{"formula": "MgNbPt2", "sg": "P4/mmm", "xc": "r²SCAN", "density of states within about 0.2 eV of the Fermi level [states/eV per atom]": 0.359}
{"formula": "GaSn2 intermetallic", "sg": "C2/m, no. 12", "xc": "GGA-PBEsol", "density of states within about 0.2 eV of the Fermi level [states/eV per atom]": 0.473, "mean Fermi velocity [10⁵ m/s]": 11.70, "Drude plasma energy (mean over directions) [eV]": 10.10, "resistivity times mean free path, ρλ (mean over directions) [10⁻¹⁶ Ω m²]": 6.951}
{"formula": "strontium rhodium boride SrRh2B2", "sg": "Fddd, no. 70", "xc": "AM05", "density of states within about 0.2 eV of the Fermi level [states/eV per atom]": 0.210}
{"formula": "V5Pt", "sg": "C2/m", "xc": "r²SCAN", "density of states within about 0.2 eV of the Fermi level [states/eV per atom]": 0.700}
{"formula": "blue gold (AuIn2)", "case": "ε_biax = -0.5% in the (110) plane", "xc": "r²SCAN", "density of states within about 0.2 eV of the Fermi level [states/eV per atom]": 0.331, "mean Fermi velocity [10⁵ m/s]": 12.07, "energy relative to the unstrained cell [meV/atom]": 0.039, "mean in-plane stress, positive in tension [GPa]": -0.236}
{"formula": "titanium sulfide Ti2S", "sg": "P-3m1, no. 164", "xc": "HSE12+SOC", "density of states within about 0.2 eV of the Fermi level [states/eV per atom]": 0.242}
{"formula": "In3AlN3As", "sg": "Cm", "case": "on the lattice of Ga3AlN3As", "xc": "N12", "density of states within about 0.2 eV of the Fermi level [states/eV per atom]": 0.119}
{"formula": "BaY3Pd intermetallic", "sg": "Pm-3m, no. 221", "xc": "GGA-PBEsol", "remark": "doubtful", "density of states within about 0.2 eV of the Fermi level [states/eV per atom]": 1.435}